First-principles data

Crystal; Space group; Case; Theory; Result
CdGaON; Pca21; Li on Cd's site; DD-RSH-CAM; "transition level above valence band (0/-1) 1.44 eV; transition level below conduction band (0/-1) 0.64 eV"
monoclinic La2TiVO6 (010); P21/c, no. 14; terminated by O over O and La, from the bulk band edges; hybrid DFT (HSE06); ionization energy 3.86 eV